Calculated properties

Calculations on the reaction Se-Se + H2 → Se-H + H-Se of one molecule with one Se-Se bond in As2Se3 glass (single Se–Se bond (2.37 Å) chosen for a low TS energy, attacked Se with 1 Se and 1 As neighbours, leaving Se with 1 Se and 1 As neighbours at an angle of 86° to the bond) with rev-vdW-DF2 on r2SCAN+rVV10 geometries (remark: barely checked against measurements; a learned potential made the glass; other bonds change too; probably about 0.2 eV too low, to judge by coupled cluster on molecules) yield an energy of the transition state with respect to the separated reactants (free molecule and glass) of 1.20 eV and an activation barrier ΔE‡ referenced to the molecule's most stable precursor state at the bond of 1.14 eV.
With PBEsol on r2SCAN geometries, we obtain for an additional nickel atom in the amorphous WO3 matrix (Fermi level at the middle of the band gap) (remark: not checked against measurements; a learned potential made the glass) an energetically favored charge state of 2 e.
Calculations on Zn(Ga)–Fe(Ga) in β-gallium(III) oxide in C2/m (charge 0, spin 2, on the Ga site with 4 O at a mean 1.84 Å and the Ga site with 6 O at a mean 2.00 Å, about C1 symmetry, nucleus: O with 3 Ga at 1.88 to 2.12 Å and 1 Fe at 1.99 Å, 1.99 Å from the atom with the most spin) with HSE yield a principal component of A(¹⁷O) with the smallest absolute value of -6.49 MHz, an intermediate-magnitude principal value of the ¹⁷O hyperfine tensor of -7.98 MHz, an oxygen-17 hyperfine interaction tensor eigenvalue farthest from zero of -11.1 MHz and a core-polarization contribution to the ¹⁷O isotropic hyperfine coupling constant of 0.83 MHz.
With DFT-LDA, we obtain for a (111)-oriented CaTiO3/CaZrO3 perovskite superlattice (3/1 cation-layer stacking, stress-free, P21/c symmetry, a_pc ≤ b_pc ≤ c_pc) (remark: the same calculation in r2SCAN+rVV10 missed its lab check) a frequency of the a-polarised soft phonon of 109 1/cm, a soft phonon frequency for polarization along b of 130 1/cm, a c-axis soft-mode frequency of 130 1/cm, a soft-mode fraction of the ionic dielectric constant along a of 0.18, a b-axis soft-mode contribution normalized to the b-axis ionic dielectric constant of 0.25 and a Δε_soft/ε_ion along c of 0.25.
With RPBE + harmonic transition-state theory on rescaled r2SCAN geometries and vibrations, we obtain for O migration by the interstitial mechanism in V2AlC in P63/mmc (in the slowest direction, along [001]) (remark: not checked against measurements; one saddle of the network is mostly a move of host atoms, with an assumed prefactor) a common logarithm of the diffusion constant in m² s⁻¹ at 100 °C of -76.0, a common logarithm of the diffusion constant in m² s⁻¹ at 400 °C of -44.5, a common logarithm of the diffusion constant in m² s⁻¹ at 800 °C of -29.8, a diffusion E_a (local Arrhenius slope, 400 °C) of 5.24 eV and a log10 of the diffusion pre-exponential factor D_0 (m²/s) at 400 °C of -5.2.
Calculations on an O atom (bonded to 3 Ga; 2.30 Å from the defect) at interstitial H (charge -1; as H on metal; nearest metals Ga at 1.7 Å, Ga at 1.8 Å, Ga at 2.7 Å, Ga at 3.2 Å and Ga at 3.2 Å) in amorphous In-Ga oxide (In:Ga = 1:5) with r²SCAN (remark: such values missed their lab check; a learned potential made the glass; usually not the lowest form at this charge) yield a NQCC C_Q for ¹⁷O of 5.65 MHz and an asymmetry parameter η of the electric field gradient tensor of 0.15.
With r2SCAN on r2SCAN+rVV10 geometries, we obtain for a Cl atom (bonded to 3 Pd of the surface) of reacted HCl (split into Cl (on Pd) and H (on Pd)) on clean Pd(111) (adsorbed at a surface density of 0.95 × 10¹⁴ per cm²) (remark: other products may be lower) a ground-state Bader charge of Cl of -0.39 e, a final-state Bader charge of Cl, including the core-hole charge of 0.01 e and a core-hole-induced increase in the adsorbate's Bader electron count (overestimates CT) of 0.61.
Calculations on the post-reaction complex for the gas-phase ligand metathesis RuF5 + TiCl4 → RuClF4 + TiCl3F (quartet spin state) with PBE0-D3(BJ)//ωB97X-D3(BJ) (remark: not checked against measurements) yield a relative enthalpy at 298 K (vs. separated reactants) of -179.5 kJ mol⁻¹.